Calculated properties

ordered Mo0.75W0.25Se0.5Te1.5, 2D form
functional: DFT (LDA)
mixing enthalpy ΔH_mix with respect to W2SeTe3 and Mo2SeTe3 in the same 2D structure: 1.690 meV/atom